| formula | space group | functional | reflectivity for light of wavelength 450 nm [%] | reflectivity for light of wavelength 550 nm [%] | reflectivity for light of wavelength 633 nm [%] | reflectivity for light of wavelength 650 nm [%] |
|---|---|---|---|---|---|---|
| trigonal Al₂Cu₄Zn₃ | P-3m1, no. 164 | r2SCAN | 67 | 64 | 61 | 60 |
| cubic InOTi₃ | Pm-3m, no. 221 | r2SCAN | 57 | 54 | 54 | 55 |
| Ba2Pt4SnBi3 | P-4m2 | r2SCAN+rVV10 | 40 | 50 | 57 | 57 |
| orthorhombic Au₃GaZr₂ | Fmmm, no. 69 | r2SCAN | 55 | 60 | 59 | 59 |
| orthorhombic AgAuPd₂ | Imma, no. 74 | r2SCAN | 51 | 57 | 61 | 62 |
| orthorhombic Bi₂Mg₂Pd | Ibam, no. 72 | r2SCAN | 46 | 30 | 43 | 49 |
| cubic Cu₄PdYb | F-43m, no. 216 | r2SCAN | 51 | 58 | 59 | 61 |
| monoclinic Au₂BaBiSb | P2₁/m, no. 11 | r2SCAN+rVV10 | 49 | 47 | 51 | 52 |
| rhombohedral Ge₃PSc₈Se₄ | R-3m, no. 166 | r2SCAN | 36 | 40 | 44 | 44 |
| tetragonal HfPdRh₂ | P4/mmm, no. 123 | r2SCAN | 57 | 45 | 44 | 46 |
| orthorhombic RuSbY | Pnma, no. 62 | r2SCAN | 43 | 44 | 44 | 44 |
| hexagonal Al₇Ru₅Zr₆ | P6₃/mcm, no. 193 | r2SCAN | 49 | 54 | 57 | 57 |
| hexagonal Ge₂IrMg₄Ru | P-6m2, no. 187 | r2SCAN | 48 | 51 | 49 | 48 |
| orthorhombic Ca₃Si₄Zn₄ | Immm, no. 71 | r2SCAN | 56 | 55 | 52 | 52 |
| hexagonal PtTaZn | P-62m, no. 189 | r2SCAN | 57 | 56 | 55 | 55 |
| monoclinic AlPd₈Te₂ | C2/m, no. 12 | r2SCAN | 48 | 53 | 56 | 56 |
| cubic PdYZn₄ | F-43m, no. 216 | r2SCAN | 46 | 69 | 68 | 66 |
| cubic In₇Pt₃ | Im-3m, no. 229 | r2SCAN | 57 | 60 | 58 | 59 |
| monoclinic B₂ScW | P2/c, no. 13 | r2SCAN | 48 | 47 | 49 | 49 |
| orthorhombic CoIr₃ | Pmm2, no. 25 | r2SCAN | 68 | 69 | 70 | 70 |
| orthorhombic MgRuSi₂ | Cmcm, no. 63 | r2SCAN | 46 | 43 | 44 | 44 |
| cubic CoHfRhZr | F-43m, no. 216 | r2SCAN | 42 | 47 | 51 | 50 |
| tetragonal NTaTi | P4/mmm, no. 123 | r2SCAN | 54 | 50 | 49 | 49 |
| Ca2Ni3CuSi4 | P-4m2 | r2SCAN | 46 | 55 | 60 | 60 |